- interstitial hydrogen close to the interface of amorphous Al2O3 with the (001) face of In2O3 in the bixbyite structure, bixbyite In2O3, d = 2.6 Å from interface 2, coordinated by 1 O for q = +1 and by 1 In for q = -1: HSE06 hybrid DFT (remark: one site in one model; a metastable level; this method missed its lab check) 0/-1 transition level above the VBM of bixbyite In2O3 2.18 eV, transition level below conduction band of bixbyite In2O3 (0/-1) 0.42 eV, thermodynamic transition level ε(0/-1) relative to the valence band maximum of amorphous Al2O3 1.74 eV, E_CBM(a-Al2O3) − ε(0/-1) 3.70 eV